Calculations on neutral antisite manganese on the astatine sublattice (Mn_{At}) in monoclinic MnAt2 (C2/m) (Mn-rich limit, 36-atom supercell) with mBEEF (remark: doubtful: it includes the strain energy of another functional's geometry) yield a formation enthalpy of 3.02 eV. With LDA, we obtain for an iron-on-platinum substitution (Fe_{Pt}) in cubic V-Pt compound V7Pt (Im-3m) (substitution level 1/4) (remark: doubtful: the average over energy may be far from the value at the Fermi level itself, and can even change the other way) a DOS within ~0.4 eV of EF of 1.190 states/eV per atom. With r²SCAN, we obtain for an yttrium-on-calcium substitution (Y_{Ca}) in monoclinic CaC2N2S2 (C2/c) (doped with 25% yttrium) a lattice constant a of 9.757 angstrom, a b-axis lattice constant of 6.359 angstrom, a c of 7.673 angstrom, an avg. dopant–NN distance (4 neighbors) of 2.409 angstrom and a relative variation of the volume per atom of -1.813 %. Calculations on SrPd2InSn (P4/nmm) with r²SCAN yield a theoretical band-gap energy of 0.00 eV. With DD-RSH-CAM, we obtain for BaUO4 (Pbcm) a theoretical largest eigenvalue gap in the neighborhood of the Fermi level of 5.642 eV and a theoretical highest occupied to lowest unoccupied eigenvalue gap of 5.642 eV. With PBEsol, we obtain for Co substituting for Cu in Ag2CuAlSe4 (I-4) (1 in 4) (remark: doubtful) a total spin moment per cell of 1.325 μ_B. Calculations on a bismuth-on-antimony substitution (Bi_{Sb}) in cubic CuSbF6 (Fm-3m) (substitution level 1/4) with PBEsol+DMFT yield a largest lasting magnetic moment of any d shell in the paramagnetic regime of 0.957 μ_B and a maximum short-time (τ = 0) d-shell moment of 0.992 μ_B. With SevenNet-l3i5 (machine-learned potential), we obtain for orthorhombic YSc2InN4 (yttrium scandium indium nitride) (Imma) a compression modulus of 173 GPa.